Ti3Ir2Ga3 [P-62m]
functional: r2SCAN meta-GGA
electronic density of states at the Fermi level N(E_F): 0.27 per eV per atom

Ca2AgBi [P4/mmm]
functional: r²SCAN+rVV10
electronic density of states at the Fermi level N(E_F): 0.27 per eV per atom

HfPdPtZn [I-4m2]
functional: r2SCAN meta-GGA
electronic density of states at the Fermi level N(E_F): 0.23 per eV per atom

Co2MnAs [Fm-3m]
functional: r2SCAN meta-GGA
electronic density of states at the Fermi level N(E_F): 0.28 per eV per atom

Co2Mg2Sc5 [Cmce]
functional: r2SCAN meta-GGA
electronic density of states at the Fermi level N(E_F): 0.76 per eV per atom

Au6TiSc [Pmm2]
functional: r2SCAN meta-GGA
electronic density of states at the Fermi level N(E_F): 0.34 per eV per atom

Pt2Ca2Si [Fdd2]
functional: r2SCAN meta-GGA
electronic density of states at the Fermi level N(E_F): 0.35 per eV per atom

AlPtCoTi [F-43m]
functional: r2SCAN meta-GGA
electronic density of states at the Fermi level N(E_F): 0.19 per eV per atom